Calculated properties

tetragonal TaRuBa₂O₆ [No. 123]
functional: revPBE
density of electronic states g(E) within roughly 0.2 eV on either side of the Fermi level: 0.290 states/eV per atom
spin polarization ratio near the Fermi energy: -37.51 %
maximum local spin moment: 0.754 μB

hexagonal Pb₂GeSn [No. 187]
functional: PBEsol
density of electronic states g(E) within roughly 0.2 eV on either side of the Fermi level: 0.489 states/eV per atom

cubic Sn₃In [No. 225]
functional: r²SCAN
density of electronic states g(E) within roughly 0.2 eV on either side of the Fermi level: 0.571 states/eV per atom

tau-AlMn [P4/mmm]
functional: LDA (VWN)
density of electronic states g(E) within roughly 0.2 eV on either side of the Fermi level: 0.571 states/eV per atom
Fermi-surface average of vF: 4.492 10⁵ m/s
spin polarization ratio near the Fermi energy: -39.77 %
maximum local spin moment: 2.236 μB
measured: AlMn (τ, P4/mmm): ordered moment = 1.94 μB (for Mn)

monoclinic NiPdAu₂Si₄ [No. 6]
functional: WC
density of electronic states g(E) within roughly 0.2 eV on either side of the Fermi level: 0.374 states/eV per atom

orthorhombic NiPtSi₂ [No. 31], -3% uniaxial strain along [010]
functional: vdW-DF-cx
density of electronic states g(E) within roughly 0.2 eV on either side of the Fermi level: 0.296 states/eV per atom
strain energy: 8.151 meV/atom
longitudinal stress in uniaxial tension (+) or compression (−): -5.971 GPa

orthorhombic AuPdLa₂Si₄ [No. 38]
functional: PBEsol
density of electronic states g(E) within roughly 0.2 eV on either side of the Fermi level: 0.470 states/eV per atom

tetragonal GeCu₂O₄ [No. 121]
functional: PBE
density of electronic states g(E) within roughly 0.2 eV on either side of the Fermi level: 0.467 states/eV per atom

Cu2NF [P-4m2], at 15 GPa
functional: revPBE+D3
density of electronic states g(E) within roughly 0.2 eV on either side of the Fermi level: 0.298 states/eV per atom
Fermi-surface average of vF: 3.545 10⁵ m/s

trigonal Ga₂NP [No. 156], -1% biaxial strain in the (0001) plane
functional: LDA
density of electronic states g(E) within roughly 0.2 eV on either side of the Fermi level: 0.084 states/eV per atom
strain energy: 2.318 meV/atom
average of the two in-plane principal stresses (tension taken as positive): -2.461 GPa

tetragonal Sb₂TiGaO₆ [No. 87], at 12 GPa
functional: MS2
density of electronic states g(E) within roughly 0.2 eV on either side of the Fermi level: 0.257 states/eV per atom

tetragonal PtRuMn₆N₂ [No. 123], -2% biaxial strain in the (110) plane
functional: PBE
remark: doubtful
density of electronic states g(E) within roughly 0.2 eV on either side of the Fermi level: 0.719 states/eV per atom
spin polarization ratio near the Fermi energy: 14.49 %
maximum local spin moment: 3.124 μB
strain energy: 9.253 meV/atom
average of the two in-plane principal stresses (tension taken as positive): -6.540 GPa

orthorhombic Co₅IrMoTa [No. 38], +1% biaxial strain in the (001) plane
functional: r²SCAN
remark: doubtful
density of electronic states g(E) within roughly 0.2 eV on either side of the Fermi level: 0.631 states/eV per atom
spin polarization ratio near the Fermi energy: -10.50 %
maximum local spin moment: 1.213 μB

Cu2CdGeO4 [P-3m1], on the lattice of Cu2PbGeO4
functional: PBEsol
density of electronic states g(E) within roughly 0.2 eV on either side of the Fermi level: 0.604 states/eV per atom
spin polarization ratio near the Fermi energy: -36.77 %
maximum local spin moment: 0.206 μB

BaCuTiO4 [I4mm]
functional: LDA+U
density of electronic states g(E) within roughly 0.2 eV on either side of the Fermi level: 0.091 states/eV per atom

NbP [P-6m2]
functional: TPSS
remark: doubtful
density of electronic states g(E) within roughly 0.2 eV on either side of the Fermi level: 0.234 states/eV per atom

ZrMoN2 [P-6m2], +1% uniaxial strain along [1-100], other dimensions held
functional: SCAN
density of electronic states g(E) within roughly 0.2 eV on either side of the Fermi level: 0.449 states/eV per atom
Fermi-surface average of vF: 2.641 10⁵ m/s

tetragonal PbCdTe₂ [No. 123], at 4 GPa
functional: PBE
density of electronic states g(E) within roughly 0.2 eV on either side of the Fermi level: 0.221 states/eV per atom
Fermi-surface average of vF: 5.304 10⁵ m/s

hexagonal Co₄GeSi [No. 187], on the lattice of Pd4GeSi
functional: r²SCAN
density of electronic states g(E) within roughly 0.2 eV on either side of the Fermi level: 1.005 states/eV per atom
spin polarization ratio near the Fermi energy: -62.37 %
maximum local spin moment: 2.023 μB

orthorhombic Zr₄MoN₅ [No. 71]
functional: vdW-DF-cx
density of electronic states g(E) within roughly 0.2 eV on either side of the Fermi level: 0.441 states/eV per atom

monoclinic Ga₂Sb₂PAs₃ [No. 8]
functional: PBEsol
remark: doubtful
density of electronic states g(E) within roughly 0.2 eV on either side of the Fermi level: 0.098 states/eV per atom

orthorhombic Pt₂GePb [No. 31]
functional: WC
density of electronic states g(E) within roughly 0.2 eV on either side of the Fermi level: 0.385 states/eV per atom

monoclinic NiWTi₂Si₄ [No. 6]
functional: PBE
density of electronic states g(E) within roughly 0.2 eV on either side of the Fermi level: 0.473 states/eV per atom

orthorhombic Mg₃CO [No. 67], at 16 GPa
functional: PBE
density of electronic states g(E) within roughly 0.2 eV on either side of the Fermi level: 0.098 states/eV per atom

orthorhombic MoW₂N₃ [No. 38], -3% biaxial strain in the (010) plane
functional: BLYP
density of electronic states g(E) within roughly 0.2 eV on either side of the Fermi level: 0.540 states/eV per atom
strain energy: 42.72 meV/atom
average of the two in-plane principal stresses (tension taken as positive): -22.12 GPa

Zn3Ga [Immm], -1% biaxial strain in the (001) plane
functional: PBE
density of electronic states g(E) within roughly 0.2 eV on either side of the Fermi level: 0.282 states/eV per atom
Fermi-surface average of vF: 12.97 10⁵ m/s
average of the two in-plane principal stresses (tension taken as positive): -1.113 GPa

MoTiN2 [P4/mmm]
functional: PBEsol
density of electronic states g(E) within roughly 0.2 eV on either side of the Fermi level: 0.571 states/eV per atom
Fermi-surface average of vF: 5.614 10⁵ m/s

rhombohedral GaScAs₂ [No. 166]
functional: PBEsol
density of electronic states g(E) within roughly 0.2 eV on either side of the Fermi level: 0.421 states/eV per atom
Fermi-surface average of vF: 5.135 10⁵ m/s

orthorhombic NiPtCoCu [No. 47]
functional: optB88-vdW
density of electronic states g(E) within roughly 0.2 eV on either side of the Fermi level: 1.344 states/eV per atom
spin polarization ratio near the Fermi energy: -63.49 %
maximum local spin moment: 1.721 μB

bct Sn [I4/mmm], +2.4% biaxial strain in the (110) plane
functional: r²SCAN
density of electronic states g(E) within roughly 0.2 eV on either side of the Fermi level: 0.508 states/eV per atom
Fermi-surface average of vF: 15.86 10⁵ m/s
average of the two in-plane principal stresses (tension taken as positive): 0.906 GPa

tetragonal AgSbSe₂ (silver antimony selenide) [No. 123], +0.75% uniaxial strain along [110]
functional: PBE
density of electronic states g(E) within roughly 0.2 eV on either side of the Fermi level: 0.283 states/eV per atom
Fermi-surface average of vF: 4.192 10⁵ m/s

orthorhombic Al₆NbTa [No. 65], -1.5% biaxial strain in the (010) plane
functional: PBEsol
density of electronic states g(E) within roughly 0.2 eV on either side of the Fermi level: 0.134 states/eV per atom
strain energy: 7.812 meV/atom
average of the two in-plane principal stresses (tension taken as positive): -5.515 GPa